Computed values

ordered Cu$_3$In$_{0.5}$Ga$_{0.5}$ [P$\bar{6}$m2, #187], neutral copper monovacancy (site 1 of 2), 24-atom supercell, referenced to the pure elements | BEEF-vdW (remark: doubtful: it includes the strain energy of another functional's geometry) | formation energy: 0.43 eV
CaGa$_4$O$_7$ (calcium gallium oxide) [C2/c, #15], carbon atom occupying a gallium lattice site (site 2 of 2), 1 of 8 replaced | r²SCAN+D3(BJ) | net spin moment of the cell: 1 μB | largest spin moment on one atom: 0.141 μB
SrZnAsF [P4/nmm], (100) surface, 4.1 Å film | GGA-PBEsol | surface energy: 0.67 J/m²
Rh$_4$Zn$_3$Sb (rhodium zinc antimonide) [I4/mmm, #139], (100)-oriented surface, d$_{slab}$ = 8.6 Å | LDA (remark: doubtful: it includes the strain energy of another functional's geometry) | surface energy: 2.02 J/m²
SrPt3P [C2/m] | HSE06 | density of states within about 0.4 eV of the Fermi level: 0.321 states/eV per atom
ordered ZnS$_{0.625}$Te$_{0.375}$ [P3m1, #156], mercury atom occupying a zinc lattice site (site 6 of 8), 1 of 32 replaced | B3LYP | computed widest gap near the Fermi level: 1.345 eV | computed gap between filled and empty levels: 1.345 eV
NaSrAs (sodium strontium arsenide) [F$\bar{4}$3m, #216], (110)-oriented surface, d$_{slab}$ = 10.1 Å | GGA-PBEsol | ionization potential: 3.59 eV
Fr$_2$Ga$_3$ intermetallic [Fmmm, #69], tin atom occupying a gallium lattice site (5-fold site), 1 of 18 replaced | HSE06 | computed gap between filled and empty levels: 0.000 eV
Mg2Pt9Sb [P4/mmm], Cd substituting for Mg, 1 in 8 | r²SCAN+SOC | density of states within about 0.4 eV of the Fermi level: 0.597 states/eV per atom
Mg$_7$Sc intermetallic [I4/mmm, #139] | vdW-DF-cx | density of states within about 0.4 eV of the Fermi level: 0.559 states/eV per atom
ordered InP$_{0.75}$As$_{0.25}$ [Pmm2, #25], neutral indium monovacancy (next to 1 As and 3 P), 32-atom supercell, referenced to the pure elements | GGA-PBEsol | formation energy: 4.07 eV
Zr$_2$V$_3$W intermetallic [R$\bar{3}$m, #166], neutral vanadium monovacancy, 24-atom supercell | HSE06 | density of states within about 0.4 eV of the Fermi level: 1.001 states/eV per atom
SnB$_2$TiO$_6$ [R$\bar{3}$, #148], tantalum atom occupying a titanium lattice site, 1 of 4 replaced | r²SCAN (remark: doubtful: the cells may differ in a second way, such as a distortion that only some of them made, so their differences needn't come from the stated change) | substitution energy: 1.30 eV
WP4 [C2/c], (001) surface, 5.4 Å film | r²SCAN | density of states within about 0.2 eV of the Fermi level: 0.522 states/eV per atom
ScCuGa$_2$ intermetallic [P4/mmm, #123] | TM | density of states within about 0.4 eV of the Fermi level: 0.492 states/eV per atom
HfTa$_2$NbC$_4$ (hafnium tantalum niobium carbide) [Pmm2, #25], tin atom occupying a tantalum lattice site (site 2 of 2), 1 of 8 replaced | GGA-PBEsol | substitution energy: 5.36 eV